Calculated properties

With r²SCAN, we obtain for vacancy-mediated migration of palladium in zirconium carbide in Fm-3m (substitutional on the C site, paired with a C vacancy, chemical potentials limited by the elemental phases or spontaneous vacancy formation, competing compounds neglected) (remark: this method missed its lab check; diffusion in real samples may be far faster) an activation energy of diffusion with equilibrium vacancies (Zr-rich) of 3.09 eV and an activation energy of diffusion with equilibrium vacancies (C-rich) of 4.23 eV.
With r2SCAN molecular dynamics, we obtain for the recoil ejection of SiF from the surface of siloxane-reconstructed bare α-quartz SiO2(0001) after addition of HF at 0.7 nm⁻² (23.94 eV of recoil energy imparted along the outward normal to the entire SiF moiety, attached via 3 Si–O bonds with its Si lying 1.52 Å beneath the topmost atom, 1.44 nm² simulation cell, 0 K, single run) a force pulling the SiF back (at 58.77 fs) of 1.14 eV/Å, a force pulling the SiF back (at 71.03 fs) of 0.63 eV/Å and a force pulling the SiF back (at 84.41 fs) of 0.29 eV/Å.
With r2SCAN ΔSCF on r2SCAN+rVV10 geometries, we obtain for a C atom (bonded to 3 H and Al; one of 2 alike) of intact adsorbed AlMe2Cl on Si(100)-(2×1) with two F atoms per dimer, one at each end (areal coverage of 0.85 per square nanometer) (remark: its lab check passed, but had no case like this; at best metastable, as a reacted form is lower) a core-level C 1s binding energy (from the vacuum level of the adsorbate-free surface, calibrated to one measured line) of 289.06 eV.
Calculations on Mg adsorbed on free-standing single-layer 2H-MoTe2 with dielectric-dependent range-separated hybrid r2SCAN (remark: such values missed their lab check) yield a transition level above valence band (+1/0) of 0.93 eV, a transition level below conduction band (+1/0) of 0.98 eV and a transition level relative to the vacuum level (+1/0) of -4.47 eV.
With HSE06 on r2SCAN geometries, we obtain for a Zn atom (neighbours O at 1.92, 1.93, 2.02 and 2.03 Å; nearest metal Zn at 2.74 Å; 2.27 Å from the defect) at interstitial H (charge +1; as a hydroxyl; nearest metals Zn at 2.3 Å, In at 2.4 Å, In at 2.6 Å, In at 2.7 Å and In at 3.5 Å) in amorphous phase of In-Ga-Zn-O with 3:2:1 cation stoichiometry (remark: such values missed their lab check; a learned potential made the glass) a quadrupole coupling C_Q of ⁶⁷Zn of -23.3 MHz and a field-gradient asymmetry η of 0.84.
Calculations on a perovskite cell of 8 SrTiO3 units with 4 of its strontium atoms replaced by barium (one quasi-random cell, (111) film clamped to the lattice of SrRuO3, space group Cc) with HSE06 on r2SCAN+rVV10 geometries (remark: not checked against measurements; for one orientation of the dopants) yield a computed band gap of 3.55 eV.
Calculations on the gas-phase ligand exchange HfF4 + SiH2I2 → HfF3I + SiH2FI with transition-state theory with Eckart tunneling on ωB97M-V//ωB97X-D3(BJ) (remark: not checked against measurements) yield a log10 of the reaction probability per collision (100 °C, high-pressure limit) of -9.5, a log10 of the reaction probability per collision (200 °C, high-pressure limit) of -8.6, a log10 of the reaction probability per collision (300 °C, high-pressure limit) of -8.0 and a log10 of the reaction probability per collision (400 °C, high-pressure limit) of -7.5.
Calculations on the aqueous conversion of [Zr(C2H3O2)(OH)2(H2O)5]⁺ (dodecahedral, singlet, ligand bound by 1 carboxyl O) to [Zr(C2H3O2)(OH)2(H2O)2]⁺ (octahedral, singlet, ligand bound by 2 carboxyl O) (balanced by liquid water; ligand, in any protonation state: acetate) with LC-ωPBE-D3(BJ)/SMD//B3LYP-D4 with no outer waters (remark: not checked against measurements) yield a standard Gibbs energy change at 25 °C of -20.6 kJ/mol.
Calculations on zinc replacing gallium paired with hydrogen at an interstitial site in CuAu-I ordered GaInAs2 in P-4m2 (alternating In and Ga (001) layers (actual alloy largely disordered), q = 0, point group Cs) with r²SCAN yield a bond length H-As (at the defect, 64-site cell, one k-point) of 1.524 Å and a net spin moment of 0 μB.
Calculations on the band of the symmetric N-C stretch of CH3 bonded to N (mixed with the rock of CH3 bonded to N; one mode per cell) at the reacting site after the step SiMe3(NMe2) → SiMe3* + NMe2* on bare GaN(10-10) surface (1.0 nm² supercell) with GGA-PBEsol (remark: the product may have lower forms) yield a harmonic wavenumber of 963 cm-1.
With LDA, we obtain for Pca2₁ ZrO2 with 6.25% In on cation sites, compensated by vacancies on 1.56% of O sites (polar-phase (001) in-plane lattice, ε∥ = 0%, this phase in its lowest-energy epitaxial orientation, single quasirandom Zr30In2O63 supercell) (remark: not checked against measurements) an energy relative to the polar Pca21 film of 0.0 meV per formula unit.
With DD-r2SCAN, we obtain for fluorine replacing oxygen in θ-alumina in C2/m (O sublattice position coordinated by 3 Al atoms, mean separation 1.79 Å, total spin magnetization 0 μB (charge state +1), 1 μB (charge state 0), metastable state of the +1 defect) (remark: one charge is never the lowest (negative U); from an extrapolated curve; such barriers missed their lab check, and real ones can be far lower) a classical capture barrier from the configuration-coordinate curves (electron capture at charge +1) of 0.18 eV, a Marcus capture barrier (electron capture at charge +1) of 0.18 eV and a Marcus capture barrier (hole capture at charge 0) of 1.56 eV.
With optB88-vdW//rev-vdW-DF2, we obtain for the surface step AlH(CH3)2(ads) → AlH(CH3)(ads) + CH3(ads) on Al/Rh-terminated RhAl(110) with a preadsorbed CH3 coverage of 7.9 nm⁻² (1.01 nm² surface supercell) (remark: the same calculation in rev-vdW-DF2 missed its lab check on clean surfaces' barriers; the surface itself rearranges; the layer rearranges into a higher form than its reference, and a lower one may exist; it binds differently on the clean surface; the clean surface's value is doubtful) an energy of the transition state less that on the clean surface, both relative to the gas of 2.83 eV.
Calculations on the gas-phase insertion Pt(MeCp)(CH3)3 + GeH2 → Pt(GeH2CH3)(MeCp)(CH3)2 with PW6B95-D3(BJ)//ωB97X-D3(BJ) (remark: the same calculation in ωB97M-V missed its lab check on activation energies; part of the path wasn't followed, so the barrier may be higher) yield an activation enthalpy at 298 K (from separated reactants, singlet path) of -15.9 kJ/mol.
Calculations on germanium in place of an ruthenium atom in amorphous Ru46W28N26 (averaged over sites) with RPBE on r2SCAN geometries (remark: not checked against measurements; a learned potential made the glass; only 2 sites gave a value; sites were chosen for an easy hop of the host's atom) yield a binding energy to a neighbouring Ru vacancy (positive if they attract) of 0.31 eV.
With HSE06 on r2SCAN geometries, we obtain for an O atom (bonded to 2 Ga and 1 Zn; to 2 Ga and 2 Zn without the defect; 1.98 Å from the defect) at an O vacancy holding one H (charge +1; as H on metal; the missing O was bonded to 3 Ga; nearest metals Ga at 1.9 Å, Ga at 2.0 Å, Ga at 2.1 Å, Ga at 3.0 Å and Ga at 3.5 Å) in amorphous gallium zinc oxide with an atomic Ga:Zn ratio of 5:1 (remark: such values missed their lab check; a learned potential made the glass) a quadrupole coupling C_Q of ¹⁷O of 5.91 MHz.
With r2SCAN+rVV10, we obtain for the etch reaction ScF3(s) + iPrOH(g) → ScF2(OiPr)(g) + HF(g) of crystalline ScF3 in Pm-3m an overall reaction energy per atom removed of 4.26 eV.
Calculations on the reaction HfCp2(NH)Cl2* → HfCp2(NH)Cl* + Cl* on Hf/N-terminated HfN(100) with harmonic transition-state theory on r2SCAN+rVV10//rev-vdW-DF2 (remark: the same calculation in rev-vdW-DF2 missed its lab check on barriers; the saddle has no imaginary mode on a rigid slab) yield a log10 of the forward rate constant in s⁻¹ (200 °C) of 11.8, a log10 of the forward rate constant in s⁻¹ (300 °C) of 11.8, a log10 of the forward rate constant in s⁻¹ (400 °C) of 11.8 and a log10 of the backward rate constant in s⁻¹ (300 °C, per site at unit coverages) of 3.9.
Calculations on the band of the antisymmetric Si-O stretch of O bonded to C and Si (one mode per cell) at the reacting site after the step N-H* + SiPh(OMe)3 → N-SiPh(OMe)2* + MeOH on β-Si3N4(0001) with 6.0 NH2 and 6.0 NH per nm² (1.5 nm² cell) with rev-vdW-DF2 (remark: the product may have lower forms) yield a mean length of the stretching bonds of 1.663 Å.
Calculations on the exchange reaction ReF6(g) + Al(CH3)2Cl(g) → ReClF5(g) + Al(CH3)2F(g) with ωB97M-V//ωB97X-D3(BJ) (remark: not checked against measurements; strong spin-orbit coupling is left out) yield a transition-state enthalpy at 298 K (relative to the separated reactants, doublet path, step 1 of 2) of -1.0 kJ/mol.
Calculations on the reaction in which two HF molecules split the Si–O bond of Si(OSiH3)(CH3)2–OSiH3 (a cluster model of a low-dielectric-constant organosilicate) in water (reactants plus 3 explicit H2O, preformed etchant complex conc. 1 M, direct non-adduct route) with LC-ωPBE-D3(BJ)/SMD//B3LYP-D4 (remark: this method missed its lab check; the change with temperature is unreliable) yield a log10 of the Eyring rate per bond in s⁻¹ (80 °C, 1 mol/L of preassociated etchant) of -0.8.
With ωB97X-D3(BJ), we obtain for gaseous CrCpF⁺ (quartet, cation of: (cyclopentadienyl)fluorochromium) a zero-point energy of 2.385 eV.
With r²SCAN, we obtain for titanium replacing aluminum in zinc blende aluminum arsenide in F-43m (lowest-energy configuration for each charge state) (remark: not checked against measurements) an isotropic principal value of the elastic dipole (positive if it expands the crystal) (charge +1, Fermi level at the valence band top) of 1.7 eV.
Calculations on boron replacing gallium paired with an arsenic monovacancy in cubic gallium arsenide (μ_tot(q = +3) = 0 μB, μ_tot(q = +2) = 1 μB) with HSE (remark: one charge is never the lowest (negative U); such energies were too low in their lab check) yield a vertical emission energy if radiative (electron capture at charge +3) of 0.81 eV and a vertical photoionization energy (hole release from charge +3) of 0.53 eV.
Calculations on gold at an interstitial site in indium gallium zinc oxide in R3m with HSE06 + a hydrogenic model with r2SCAN's band mass (remark: a lower state may be missing; spin-orbit coupling matters here, and is left out; less sure for a partly filled d or f shell; the host's gap may be too narrow; this method missed its lab check) yield a transition level above valence band (+1/0) of 3.03 eV and a transition level below conduction band (+1/0) of 0.03 eV.
Calculations on the gas-phase abstraction Cu(P(CH3)3)Cp + H → Cu(P(CH2)(CH3)2)Cp + H2 with PBE0-D3(BJ)//ωB97X-D3(BJ) (remark: the same calculation in ωB97M-V missed its lab check on transition metals' reaction enthalpies) yield a reaction enthalpy at 298 K of -10.5 kJ/mol.
Calculations on N on C's site next to a vacancy of Si in 3C-SiC in F-43m (3C polytype, charge -1, C3v symmetry, atom: the defect's N, with 3 Si as neighbours) with r²SCAN yield an on-site force constant (stiffest axis, with all other atoms held) of 28.7 eV/Å², an on-site force constant (middle axis, with all other atoms held) of 28.6 eV/Å² and an on-site force constant (softest axis, with all other atoms held) of 11.4 eV/Å².
With r2SCAN-D4/SMD//B3LYP-D4 with 12 explicit outer waters, we obtain for the equilibrium [MoO(OH)4]⁻ + HF ⇌ [MoOF(OH)3(H2O)]⁻ in aqueous solution (remark: not checked against measurements, and ωB97M-V/SMD's mean absolute error on binding constants is 2.5 log units) a log10 of the equilibrium constant at 25 °C of 2.0.
Calculations on rupture of the Zr–O bond of Zr(OH)3-OZr(OH)3 (a molecular model of ZrO2) on attack by acetic acid in water (alternative path (not the lowest found) with the incoming ligand adding to the metal first, 3 extra explicit waters, 1 M etchant) with r2SCAN-D4/SMD//B3LYP-D4 (remark: this method missed its lab check; the metal has fewer neighbors than in many solids, so may react far more easily than its film; the metal may hold too few waters; ωB97M-V's barriers on metals are below measured ones; forms with a further bridge, which can be much lower, were left out) yield a Gibbs energy barrier at 25 °C (largest rise from the reactants or any minimum reached first) of 43.1 kJ/mol.
With r2SCAN ΔSCF on r2SCAN+rVV10 geometries, we obtain for an In atom (bonded to 3 C, and to O of the surface) of intact adsorbed InMe3 on hydroxylated (111) surface of MgO with a bridging OH coverage of 13.1 nm⁻² (areal coverage of 1.09 per square nanometer) (remark: its lab check passed, but had no case like this; its calibration, in a metal, may not carry over) a core-level In 3d5/2 binding energy (from the vacuum level of the adsorbate-free surface, calibrated to one measured line) of 447.26 eV.
Calculations on Au on Zn's site in zinc-blende ZnS in F-43m (in its lowest form at each charge) with HSE (remark: not checked against measurements) yield a transition level above valence band (0/-1) of 1.01 eV, a pressure coefficient of the transition level's height above the valence band (0/-1) of 1 meV/GPa and a pressure coefficient of the transition level's depth below the conduction band (0/-1) of 62 meV/GPa. In the lab, ZnS (phase not stated) shows a defect level above the valence band of 1200 meV (for Au, acceptor).
With LAK on r2SCAN geometries, we obtain for a Zn atom (bonded to 4 O; 3.92 Å from the defect) at an O vacancy holding two H (charge 0; as two H on metals; the missing O was bonded to 2 In and 1 Zn; nearest metals Zn at 1.8 Å, In at 1.9 Å, In at 2.4 Å, In at 3.1 Å and Zn at 3.6 Å) in amorphous indium zinc oxide with an atomic In:Zn ratio of 1:2 (remark: such values missed their lab check; a learned potential made the glass) a quadrupole coupling C_Q of ⁶⁷Zn of 20.2 MHz.